Simulation summary

Calculations on TiAuZn2 (space group F-43m) with DFT-r2SCAN yield a V/N of 15.3 A^3/atom.
With DFT-PBEsol, we obtain for Zn6S5Se (space group C2/m) a V/N of 16.2 A^3/atom.
With GFN1-xTB (tight binding), we obtain for In3Al2PAs4 (space group R3m) a V/N of 24.6 A^3/atom.
With DFT-r2SCAN, we obtain for Ru5Ga (space group Cmmm) a V/N of 13.7 A^3/atom.